Task: estimate the PET-OMAD-S (machine-learned potential) result for Sb$_{2}$AlP$_{2}$As in P$\bar{3}$m1, trigonal.
Answer: volume per atom 20.4 Å^3/atom

Q: What does PBEsol give for BiIn$_{3}$Te$_{4}$ in I4/mmm, tetragonal?
A: The elastic constant C$_{44}$ is 8.59 GPa, the VRH Poisson's ratio is 0.367, the polycrystalline longitudinal elastic wave velocity v$_{l}$ is 2.958 km/s, the v$_{t}$ (polycrystal) is 1.357 km/s and the θ$_{D}$^el is 145.7 K.

Task: estimate the HSE06 result for Ba2LiO2Br in R-3m.
Answer: theoretical direct gap E$_{g}$,dir 4.804 eV

Task: estimate the PBEsol result for Cs2SrCdCl6 in Fm-3m.
Answer: electron effective mass 0.39 mₑ

Task: estimate the evGW0@r²SCAN result for Mg$_{2}$SnO$_{4}$ (magnesium orthostannate) in Imma, orthorhombic.
Answer: theoretical direct gap E$_{g}$,dir 4.306 eV

Q: What does LDA give for PtZrHf$_{2}$Se$_{7}$Te in Pm, monoclinic?
A: The density of states N(E) averaged over approximately E$_{F}$ ± 0.4 eV is 0.187 states/eV per atom.

Task: estimate the PBEsol result for W$_{3}$Ta$_{2}$Nb in P2/m, monoclinic.
Answer: volume per atom 16.5 Å^3/atom

Task: estimate the PBEsol result for AuLuO$_{2}$ in P6$_{3}$/mmc, hexagonal.
Answer: elastic constant C$_{13}$ 109.8 GPa, elastic constant C$_{33}$ 324.1 GPa, elastic constant C$_{44}$ 9.98 GPa and VRH Poisson's ratio 0.391